C11b CuHf2(001) slab, 16.8 Å thick by r2SCAN (remark: doubtful: it includes the strain energy of another functional's geometry) -> γ_surf 2.82 J/m²
monoclinic Al5In(010) slab in C2/m, 4.5 Å thick by LDA (remark: doubtful: it includes the strain energy of another functional's geometry) -> γ_surf 1.07 J/m²
CaGa2 in P63/mmc, (10-10) surface, 7.8 Å film by PBE -> γ_surf 1.20 J/m²
ZrSi2 in Cmcm, (110) surface, 10.7 Å film by PBE (remark: doubtful: it includes the strain energy of another functional's geometry) -> γ_surf 1.81 J/m²
antifluorite PbMg2(110) slab, 19.6 Å thick by r2SCAN (remark: doubtful: it includes the strain energy of another functional's geometry) -> γ_surf 0.60 J/m²
hexagonal MoTiN2(11-20) slab in P-6m2, 4.3 Å thick by PET-OMAD-S (machine-learned potential) -> γ_surf 2.33 J/m²
tetragonal Zr2HfN3(001) slab in I4/mmm, 6.9 Å thick by LDA (remark: doubtful: it includes the strain energy of another functional's geometry) -> γ_surf 1.90 J/m²
NiTi2 in Fm-3m, (111) surface, 13.3 Å film by PET-OMat-S (machine-learned potential) -> γ_surf 1.26 J/m²
orthorhombic Ta2ZrSi6(001) slab in C222, 13.4 Å thick by MACE-MPA-0 (machine-learned potential) -> γ_surf 1.99 J/m²
rhombohedral ZnCoAsBr(11-20) slab in R3m, 5.3 Å thick by MACE-MPA-0 (machine-learned potential) -> γ_surf 0.17 J/m²
orthorhombic Bi2Se3(100) slab in Pnma, 17.5 Å thick by SevenNet-0 (machine-learned potential) -> γ_surf 0.02 J/m²
trigonal Si3C(11-20) slab in P3m1, 5.1 Å thick by PBEsol (remark: doubtful: it includes the strain energy of another functional's geometry) -> γ_surf 1.07 J/m²
tetragonal CuBiSeO(100) slab in P4/nmm, 5.8 Å thick by SevenNet-0 (machine-learned potential) -> γ_surf 0.40 J/m²
orthorhombic Cu3AgPt2(010) slab in Amm2, 7.4 Å thick by r2SCAN (remark: doubtful: it includes the strain energy of another functional's geometry) -> γ_surf 1.62 J/m²
rhombohedral TaScBa2S6(11-20) slab in R-3, 14.1 Å thick by WC (remark: doubtful: it includes the strain energy of another functional's geometry) -> γ_surf 0.53 J/m²
monoclinic WZnO4(001) slab in P2/c, 5.0 Å thick by PBE -> γ_surf 0.48 J/m²